Computed values

Calculations on the Mo_i defect in monoclinic ZrO2 with DD-RSH-CAM yield a d_min(Mo–O), q = 0 of 2.11 Å.

With DD-RSH-CAM, we obtain for the Mo_Si defect in hafnon (HfSiO4) a d_min(Mo–O), q = -1 of 1.91 Å, a Mo off-site displacement, q = -1 of 0.00 Å, a d_min(Mo–O), q = -3 of 1.91 Å, a Mo off-site displacement, q = -3 of 0.65 Å, a d_min(Mo–O), q = -4 of 1.91 Å and a Mo off-site displacement, q = -4 of 0.51 Å.

With HSE06, we obtain for the Mo_Al defect in alpha-Al2O3 a d_min(Mo–O), q = +3 of 1.81 Å, a Mo off-site displacement, q = +3 of 0.01 Å, a d_min(Mo–O), q = +2 of 1.82 Å, a Mo off-site displacement, q = +2 of 0.04 Å, a d_min(Mo–O), q = +1 of 1.95 Å and a Mo off-site displacement, q = +1 of 0.01 Å.